Compound	Space group	Method	Remark	Highest optical phonon frequency at Γ [cm⁻¹]
K2ZrWO6	P4/mmm	PET-MAD-S 1.6 (machine-learned potential)	without LO-TO splitting	859
B2AsSb	P-4m2	PBE+D4	without LO-TO splitting	676